With hybrid DFT (HSE06), we obtain for Ga$_{3}$PdSc$_{4}$(110) surface [P4/mmm] (7.0 Å film) (remark: doubtful: it includes the strain energy of another functional's geometry) a surface energy of 1.3 J/m2. With MS0, we obtain for CuInMgTe$_{3}$(010) surface [Cm] (6.6 Å film) (remark: doubtful: it includes the strain energy of another functional's geometry) a surface energy of 0.4 J/m2. With DFT (r2SCAN), we obtain for GaHf$_{2}$Zn$_{2}$(100) surface [Cmmm] (10.5 Å film) a surface energy of 1.9 J/m2. Calculations on PtTeY$_{2}$(11-20) surface [R-3m] (6.1 Å film) with DFT (r2SCAN) yield a surface energy of 1.0 J/m2. Calculations on NiPt$_{2}$Y$_{3}$(010) surface [P2$_{1}$/m] (8.7 Å film) with HISS (remark: doubtful: it includes the strain energy of another functional's geometry) yield a surface energy of 1.4 J/m2. With HSE12, we obtain for AgHfZr(100) surface [P4/nmm] (7.7 Å film) (remark: doubtful: it includes the strain energy of another functional's geometry) a surface energy of 1.7 J/m2. With DFT (r2SCAN), we obtain for BPd$_{2}$(110) surface [Pnnm] (13.8 Å film) a surface energy of 1.4 J/m2. With MS-PBEl, we obtain for the (001) surface of Li2SnF6 [P42/mnm] (18.4 Å film) (remark: doubtful: it includes the strain energy of another functional's geometry) a surface energy of 0.2 J/m2. Calculations on Al$_{5}$Co$_{2}$CuRu$_{2}$(110) surface [P4/mmm] (6.3 Å film) with DFT (r2SCAN) (remark: doubtful: the cells may be in different spin or electronic states, so their differences needn't come from the stated change) yield a surface energy of 2.1 J/m2. Calculations on the (100) surface of Lu2Te3 [Fddd] (8.4 Å film) with DFT-PBEsol yield a surface energy of 0.8 J/m2. Calculations on GaSiZr$_{4}$(101) surface [P4/mcc] (6.2 Å film) with r2SCAN+SOC (remark: doubtful: it includes the strain energy of another functional's geometry) yield a surface energy of 1.9 J/m2. Calculations on Co$_{3}$Zn(110) surface [P4/mmm] (8.9 Å film) with LDA (VWN) (remark: doubtful: it includes the strain energy of another functional's geometry) yield a surface energy of 2.6 J/m2. With r2SCAN+rVV10, we obtain for IrNiSn$_{4}$(101) surface [P4/mmm] (7.2 Å film) a surface energy of 0.9 J/m2. Calculations on HfMgN$_{2}$(10-10) surface [R-3m] (4.6 Å film) with DFT-PBEsol yield a surface energy of 3.3 J/m2. Calculations on NaRbS$_{2}$Zn(100) surface [C2/c] (10.1 Å film) with DFT-PBEsol yield a surface energy of 0.5 J/m2. Calculations on BaBi$_{3}$(111) surface [Pm-3m] (8.8 Å film) with PET-OMat-S (machine-learned potential) yield a surface energy of 0.2 J/m2. With DFT-PBEsol, we obtain for Cl$_{3}$CsPd(010) surface [Ibam] (13.6 Å film) a surface energy of 0.1 J/m2. Calculations on Ag$_{2}$Au$_{3}$In$_{4}$(11-20) surface [P3m1] (9.0 Å film) with PET-OMAD-S (machine-learned potential) yield a surface energy of 0.7 J/m2. With DFT (r2SCAN), we obtain for ordered Ga$_{0.5}$Al$_{0.5}$P$_{0.75}$As$_{0.25}$(11-20) surface [P3m1] (7.8 Å film) a surface energy of 0.8 J/m2. Calculations on the (001) surface of Pt2Cu [I4/mmm] (5.6 Å film) with r2SCAN+SOC yield a surface energy of 2.1 J/m2. Calculations on AlMgNiRu(110) surface [F-43m] (8.4 Å film) with optB86b-vdW (remark: doubtful: it includes the strain energy of another functional's geometry) yield a surface energy of 2.1 J/m2. With HISS, we obtain for LiTl(110) surface [Pm-3m] (16.9 Å film) (remark: doubtful: it includes the strain energy of another functional's geometry) a surface energy of 0.6 J/m2. Calculations on Ga$_{2}$PdRu(110) surface [P4/mmm] (6.5 Å film) with hybrid DFT (HSE06) (remark: doubtful: it includes the strain energy of another functional's geometry) yield a surface energy of 1.5 J/m2. With PET-OMat-S (machine-learned potential), we obtain for Si$_{4}$Y$_{3}$Zn$_{2}$(110) surface [C2/m] (11.3 Å film) a surface energy of 1.1 J/m2. With hybrid DFT (HSE06), we obtain for CSi$_{7}$(100) surface [I-42m] (10.3 Å film) (remark: doubtful: it includes the strain energy of another functional's geometry) a surface energy of 1.9 J/m2. Calculations on Al$_{2}$NP(010) surface [Cm] (8.7 Å film) with MACE-MPA-0+D3(BJ) (machine-learned potential) yield a surface energy of 1.4 J/m2. With N12, we obtain for the (010) surface of LaTl5Te4 [C2/m] (6.9 Å film) (remark: doubtful: it includes the strain energy of another functional's geometry) a surface energy of 0.2 J/m2. With hybrid DFT (HSE06), we obtain for BTe$_{4}$Zr$_{4}$(010) surface [C2/m] (5.6 Å film) (remark: doubtful: it includes the strain energy of another functional's geometry) a surface energy of 1.0 J/m2. Calculations on NSc$_{3}$Zn(10-10) surface [R-3c] (5.3 Å film) with r2SCAN+D3(BJ) (remark: doubtful: it includes the strain energy of another functional's geometry) yield a surface energy of 2.0 J/m2. Calculations on Ca$_{2}$MgS$_{3}$(10-10) surface [P-3m1] (10.1 Å film) with DFT (r2SCAN) yield a surface energy of 1.2 J/m2. Calculations on CaCoRuSi$_{2}$(100) surface [I-4m2] (12.0 Å film) with hybrid DFT (HSE06) (remark: doubtful: it includes the strain energy of another functional's geometry) yield a surface energy of 2.0 J/m2. With DFT (LDA), we obtain for ordered InP$_{0.8}$Sb$_{0.2}$(100) surface [Imm2] (8.5 Å film) (remark: doubtful: it includes the strain energy of another functional's geometry) a surface energy of 0.7 J/m2.